PBEsol predicts that the vanadium tungsten silicide V2WSi6 (C222) (uniaxial strain ε = +2% along [001]) has a volume of 13 Å3/atom.

LDA predicts that the Y-Hf-Ir compound Y2Hf2Ir3 (R-3m) has an electronic density of states near the Fermi level (within about 0.2 eV) of 0.417 states/eV per atom.